Simulation summary

1. TiPtCo2Si4 (Pm): MACE-MPA-0 (machine-learned potential) E_form -0.5 eV atom⁻¹